| compound | space group | functional | result |
|---|---|---|---|
| CoFeMnV | No. 216 | r2SCAN with spin–orbit coupling | μ₀M_spin 1.17 T |
| F6VZr | No. 225 | r2SCAN+U | electron effective mass for density of states calculations 5.0 m_e; NC (300 K) 2.8e+20 per cm³; ΔE to next CB (same spin) 0.07 eV; hole effective mass 12 m_e; hole density-of-states effective mass 16 m_e; effective density of states at the valence band edge at 300 K 1.6e+21 per cm³ |
| C16H14N2O4 | No. 2 | r2SCAN+rVV10 | calculated Eg (direct) 2.75 eV |
| Dy2K2Se6U | No. 12 | r2SCAN+rVV10 | U–Se nearest-neighbor distance 2.84 Å; Dy–Se nearest-neighbor distance 2.86 Å; K–Se nearest-neighbor distance 3.29 Å |